First-principles data

formula, space group, system, functional, remark, result
theta-Al2Cu, I4/mcm, -, OFR2, -, density of states within about 0.4 eV of the Fermi level 0.337 states/eV per atom
Ru2BaAsP, #107, -, PET-OMAD-S (machine-learned potential), -, lowest optical phonon at the zone centre (negative if imaginary) 83.01 cm⁻¹
Ga4CdP4Se, #160, -, r²SCAN+SOC, -, volume 21.6 Å³/atom
GaIrTiZn, #216, -, SevenNet-l3i5 (machine-learned potential), -, energy of formation -0.51 eV/atom
Ta2P2TeSe, C2, -, DFT (LDA), doubtful: it includes the strain energy of another functional's geometry, energy of mixing from TaPSe and TaPTe in the Immm structure 29.92 meV/atom
copper chromium diselenide, #160, at 10 GPa, DFT-HSE06, without LO-TO splitting, top optical phonon 338 cm-1
Mo2Nb, #227, -, DFT-HSE06, -, bulk modulus 246 GPa
ordered Ga0.5Al0.5As0.75P0.25, #35, -, PET-OMAD-S (machine-learned potential), -, elastic Debye temperature 352.0 K